Simulation summary

* 4H-silicon carbide, vanadium at the Si position complexed with the F interstitial, 4H polytype, charge -2, spin 1, on the hexagonal site of Si, about Cs symmetry, nucleus: F with 2 Si at 1.86 Å and 1 V at 1.92 Å, part of the defect, 1.92 Å from the atom with the most spin: PBEsol on HSE06 geometries (remark: in a test radical the isotropic part was over 25% off the all-electron value) ¹⁹F isotropic hfc constant -3.74 MHz, ¹⁹F dipolar hyperfine coupling T (A∥ = A_iso + 2T) 6.82 MHz